Simulation summary

Cu2O [Pn-3m], neutral O interstitial, 24-atom cell, O-rich | r2SCAN (remark: doubtful: it includes the strain energy of another functional's geometry) | defect formation energy -0.2 eV